DFT-PBEsol run on Pt2Ge (space group P63/mmc, hexagonal) finished: lowest ω_opt(Γ) (< 0 if imaginary) = -114.4 cm^-1
MEAM (force field) run on A15 V3Pt (space group Pm-3n), +1.5% uniaxial strain along [110], other dimensions held finished: lowest ω_opt(Γ) (< 0 if imaginary) = 99.45 cm^-1